{"formula": "BHOC(CH3)(CHC(CH3)(O))/Pt(111)", "xc": "rev-vdW-DF2", "shortest B–Pt bond length between adsorbate and surface [Å]": 2.16, "shortest C–Pt bond length between adsorbate and surface [Å]": 2.10, "shortest O–Pt bond length between adsorbate and surface [Å]": 2.18, "adsorbate B–H bond length [Å]": 1.22, "adsorbate B–O bond length [Å]": 1.38, "maximum O-C bond length within the adsorbate [Å]": 1.41}